First-principles data

With optB86b-vdW, we obtain for Y3NiLi2Al3 (space group P-62m) (on the lattice of Y3NiZn2Al3) a DOS within ~0.2 eV of E_F of 0.953 states/eV per atom.
With DFT-LDA, we obtain for Sc3PdO (space group #140) a DOS within ~0.2 eV of E_F of 0.933 states/eV per atom.
With PET-OMat-S (machine-learned potential), we obtain for Ni5AuPd2 (space group #65) a bulk elastic modulus of 178 GPa.
Calculations on Ag3Si2 (space group #166) with GGA-PBEsol yield a ΔH_f of 0.18 eV/atom.
Calculations on Ta2AlCo5 (space group C222) (+1.2% uniaxial strain along [100]) with OFR2 yield a DOS within ~0.2 eV of E_F of 0.821 states/eV per atom, a spin polarization near the Fermi level of -36.74 % and a largest atomic spin magnetic moment of 1.187 μ_B.
Calculations on MgGeN2 (space group #122) ((110) biaxial strain, ε = -1.2%) with GGA-PBEsol yield a strain energy per atom of 3.017 meV per atom and an average in-plane normal stress (+ tensile, − compressive) of -3.352 GPa.
With HSE, we obtain for ZrTi2B6 (space group #166) a ΔH_f of -1.10 eV/atom.
With r²SCAN, we obtain for Be2CuAlTe4 (space group #121) (under 4.5 GPa) (remark: without LO-TO splitting) a top zone-centre optical mode of 504 cm⁻¹.
Calculations on B4N2PAs (space group #160) (uniaxial [11-20] strain of +2.4%, laterally clamped) with r²SCAN (remark: without LO-TO splitting) yield a top zone-centre optical mode of 1088 cm⁻¹.
Calculations on Ra2LuBiO6 (space group #12) (constrained to the Ra2LaBiO6 lattice) with r²SCAN (remark: doubtful) yield an ε(0) of 40.4.
Calculations on InSbTeSSe (space group #6) with rVV10 yield a ΔH_f of -0.18 eV/atom.
With GGA-PBEsol, we obtain for SrNiSi2 (space group #166) a room-temperature resistivity of 14.9 micro-ohm cm.